Simulation summary

Crystal, Case, Functional, Remark, net Rh GPC at 100 °C [atoms/nm²]
"thermal three-pulse ALD of Rh on Rh(100): Rh(MeCp)(chd) first, O3 second, H2 third", "doses: 10 Pa for 2 s then 100 Pa for 10 s then 100 Pa for 10 s, with 5 s purges, chd: 1,3-cyclohexadiene", a mean-field microkinetic model on rev-vdW-DF2 (worse than guessing on published processes), "this model missed its lab check; the model has no sink for the precursor's carbon, so any that stays limits growth; saturation is unsure, as dense layers rebuild the surface; no growth of Rh; that may be false, as this functional puts deposition too far uphill", 0.078